DFT results

Compound & Space group & System & Method & Remark & A_iso(¹³C) [MHz] & Dipolar ¹³C hyperfine coupling constant T (A∥ = a_iso + 2T) [MHz] & Voronoi atomic spin population ρ [electrons] \\
\hline
4H-SiC & P63mc & interstitial Ti, 4H polytype, charge 0, spin 1, about Cs symmetry, nucleus: C with 4 Si at 1.88 to 1.89 Å, 4.99 Å from the atom with the most spin, mean of 2 alike & DD-PBE0 on HSE06 geometries & the ground state is unsure & 7.65 & 0.33 & 0.007 \\